Ti6Zn4AlCd [C2/m]
functional: HSE06
remark: doubtful
net magnetic moment μ: 0.51 μ_B/atom

CoAg2Cu [P4/mmm]
functional: r2SCAN
net magnetic moment μ: 0.49 μ_B/atom

Fe3Rh4Ge [P4/mmm], at 8 GPa
functional: LDA
net magnetic moment μ: 1.43 μ_B/atom

Al3VO4Cl4 [Fmm2], on the lattice of Sc3VO4Cl4
functional: HSE06+D3(BJ)
net magnetic moment μ: 0.17 μ_B/atom

Mn3AgN [P-4m2]
functional: HSE06
net magnetic moment μ: 0.00 μ_B/atom

CaFeOS [P21], -2.4% biaxial strain in the (100) plane
functional: PBEsol
net magnetic moment μ: 0.00 μ_B/atom

VN2F4 [P-1]
functional: LDA
net magnetic moment μ: 0.14 μ_B/atom

TiAs [P-6m2]
functional: r2SCAN
net magnetic moment μ: 0.45 μ_B/atom